Calculations on ordered Ga2Se1.5Te1.5 in Cm, no. 8 with r2SCAN+D3(BJ) yield an E_f of -0.4 eV/atom.
Calculations on AcZn2PN4 in I-42m, no. 121 with PBEsol yield an average volume per atom of 12 Å3/atom.
Calculations on MoAl in Cmmm, no. 65 with LDA yield an average volume per atom of 15 Å3/atom.
Calculations on Pd3SnSe5 in R3, no. 146 with HSE06 yield a calculated Eg of 0.0 eV.
Calculations on In3GaPSb3 in Amm2, no. 38 with MACE-MPA-0 (machine-learned potential) yield an E_f of -0.1 eV/atom.
Calculations on Cd2AgZn in Pm, no. 6 with PBEsol yield a bulk modulus B of 82 GPa.
Calculations on Sc3Pt2 in P-3m1, no. 164 with r²SCAN yield a frequency of the lowest Γ-point optical mode (negative values denote imaginary frequencies) of 94.87 cm^-1.
With BEEF-vdW, we obtain for ZrIrPtZn in I-4m2, no. 119 an electronic density of states near the Fermi level (within about 0.2 eV) of 0.329 states/eV per atom and an average electron speed at the Fermi level of 6.933 10⁵ m/s.
Calculations on TiTaNbAl in F-43m, no. 216 with LDA yield an average volume per atom of 16 Å3/atom.
With r²SCAN, we obtain for Pb5Si2C in Cmm2, no. 35 a frequency of the lowest Γ-point optical mode (negative values denote imaginary frequencies) of 15.56 cm^-1.
Calculations on Sr2AgMg in Amm2, no. 38 with PET-OMAD-S (machine-learned potential) yield a Voigt–Reuss–Hill shear modulus of 9.05 GPa, a polycrystalline Young's modulus (Hill) of 23.85 GPa, a νH of 0.318, a vL (polycrystal) of 2.998 km s⁻¹, a polycrystalline transverse sound velocity of 1.550 km s⁻¹ and a Debye temperature ΘD from the average sound velocity of 159.6 K.
Calculations on Hf2SnS4Se2 in Cm, no. 8 with vdW-DF-C09 (remark: doubtful: it includes the strain energy of another functional's geometry) yield an E_f of -1.3 eV/atom.
Calculations on VNb in Fd-3m, no. 227 (on the lattice of TaNb) with PBEsol yield a frequency of the lowest Γ-point optical mode (negative values denote imaginary frequencies) of 127.2 cm^-1.
With Hartree-Fock, we obtain for MgHg3Se4 in P-43m a calculated Eg of 6.5 eV.
With WC+SOC, we obtain for LaPt3 in Pm-3m, no. 221 (on the lattice of LaSn3) an electronic density of states near the Fermi level (within about 0.2 eV) of 1.098 states/eV per atom.
Calculations on ordered InAs0.8Sb0.2 in I-4, no. 82 (+2.4% shear strain between [001] and [110]) with r²SCAN (remark: without LO-TO splitting) yield a highest Γ-point phonon frequency of 220 cm^-1.
Calculations on Ca4AuGa in P4/mmm with SG4 yield an electronic density of states near the Fermi level (within about 0.2 eV) of 0.707 states/eV per atom.
Calculations on LaIrAl6 in P4/mmm with vdW-DF-cx yield an electronic density of states near the Fermi level (within about 0.2 eV) of 0.353 states/eV per atom.
Calculations on ordered Sr0.5Ca0.5N6 in F222, no. 22 with PBEsol yield an average volume per atom of 14 Å3/atom.
With PBEsol, we obtain for Ag2ZnSiSe3S in P1, no. 1 an electron band mass of 0.13 mₑ.
With r²SCAN, we obtain for ScBiO4 in Cmmm, no. 65 an electron band mass of 0.25 mₑ.
Calculations on Ba3MgN in Pm-3m, no. 221 with PET-MAD-S 1.6 (machine-learned potential) (remark: without LO-TO splitting) yield a highest Γ-point phonon frequency of 147 cm^-1.
Calculations on Ca3GeO in Imma, no. 74 with r²SCAN (remark: without LO-TO splitting) yield a highest Γ-point phonon frequency of 389 cm^-1.
With r2SCAN+rVV10, we obtain for ZnC2N2S2 in C2/m, no. 12 (remark: without LO-TO splitting) a highest Γ-point phonon frequency of 2183 cm^-1.
Calculations on EuLaZn3In in P3m1, no. 156 with HSE06 yield an electronic density of states near the Fermi level (within about 0.2 eV) of 0.503 states/eV per atom, a spin polarization near EF of -6.74 %, a Voigt–Reuss–Hill shear modulus of 23.32 GPa, a polycrystalline Young's modulus (Hill) of 58.82 GPa, a single-crystal elastic constant C11 of 93.92 GPa and a single-crystal elastic constant C12 of 24.18 GPa.
Calculations on PdNi2Sn4 in R-3m, no. 166 with BLYP yield a calculated Eg of 0.0 eV.
Calculations on W4Ni3 in P6/mmm with PET-OMat-S (machine-learned potential) (remark: without LO-TO splitting) yield a highest Γ-point phonon frequency of 380 cm^-1.
Calculations on WV2 in I4_1/amd, no. 141 with PBEsol yield an average volume per atom of 14 Å3/atom.
With r²SCAN, we obtain for MgLiAgTiSe4 in I-4 a mh* (harmonic average over directions) of 1.220 mₑ, a Γ-point frequency of the computational cell's topmost phonon branch of 338.1 cm^-1 and a mixing energy relative to MgAg2TiSe4 and MgLi2TiSe4 in the I-4 structure of -2.793 meV atom⁻¹.
Calculations on half-Heusler ScRhTe (+2.25% biaxial strain in the (001) plane, other dimensions held) with PET-MAD-S 1.6+D3(BJ) (machine-learned potential) yield a frequency of the lowest Γ-point optical mode (negative values denote imaginary frequencies) of 161.3 cm^-1.
With PBEsol, we obtain for KRhTe2 in R-3m an E_f of -0.6 eV/atom.
Calculations on CaMgAu2Ga in I-4m2 with MACE-MPA-0 (machine-learned potential) yield a bulk modulus B of 57 GPa.